Calculations on a complex of La incorporated on the Zr sublattice and N incorporated on the O sublattice in baddeleyite (ZrO2) (charge +3, spin 1/2, on the O site with 3 Zr at a mean 2.09 Å, about C1 symmetry, nucleus: Zr with 7 O at 2.04 to 2.44 Å, 3.41 Å from the atom with the most spin) with DD-PBE0 on HSE06 geometries (remark: the isotropic part is numerically unsure by about 3 MHz; the isotropic part lacks core polarization) yield an isotropic ⁹¹Zr hyperfine coupling a of -7.14 MHz. Calculations on a complex of Al incorporated on the Zr sublattice and Y incorporated on the Hf sublattice in HfZrO4 (hafnium zirconium oxide) in Pc (polar orthorhombic phase, Hf and Zr in alternate (001) planes, charge -1, spin 1/2, about C1 symmetry, nucleus: Zr with 7 O at 2.02 to 2.40 Å, 2.4 Å from the atom with the most spin) with PBEsol on HSE06 geometries (remark: this charge is never the stable one; the isotropic part is numerically unsure by about 3 MHz; the isotropic part lacks core polarization) yield an isotropic ⁹¹Zr hyperfine coupling a of 6.50 MHz.